Computed values

[ωB97M-V/SMD//B3LYP-D4] Ge–N bond-breaking reaction of Ge(OH)3-NHGe(OH)3 (a cluster representing an oxidized germanium nitride surface) with F⁻ in water, 3 extra explicit H2O, [etchant] = 1 M, associative pathway (remark: this method missed its lab check): ΔG‡ component at 25 °C from the electronic energy in vacuum = -135.6 kJ/mol, implicit solvation contribution to the free energy barrier at 25 °C = 109.3 kJ/mol, ΔZPVE term in ΔG‡ (25 °C) = 9.2 kJ/mol, ΔH_therm contribution to ΔG‡(25 °C) = -9.0 kJ/mol, activation entropy term −TΔS‡ at 25 °C = 77.2 kJ/mol
[ωB97M-V/SMD//B3LYP-D4] aqueous Ge(OH)2F-OGe(OH)3 + F⁻ reaction (Ge–O cleavage, GeO2 cluster model), 3 extra explicit H2O, [etchant] = 1 M, associative pathway (remark: this method missed its lab check): ΔG‡ component at 25 °C from the electronic energy in vacuum = 74.4 kJ/mol, implicit solvation contribution to the free energy barrier at 25 °C = -15.9 kJ/mol, ΔZPVE term in ΔG‡ (25 °C) = -12.0 kJ/mol, ΔH_therm contribution to ΔG‡(25 °C) = -3.0 kJ/mol, activation entropy term −TΔS‡ at 25 °C = 7.2 kJ/mol